First-principles data

Formula; Symmetry; Theory; Result
CaYF5; C2/c; DD-r2SCANH with spin-orbit coupling; E_g^dir − E_g (DD-r2SCANH) 0.00 eV
beta-CdP2; -; PBEsol; ΔE_f -0.12 eV/atom
A15 Nb3Ir; -; r2SCAN; "shear modulus 111 GPa; Young modulus 287 GPa"
monoclinic YNiO3 perovskite; -; r2SCAN+U; "density 6.13 g/cm3; energy above the lowest-energy combination of other phases -18 meV atom⁻¹"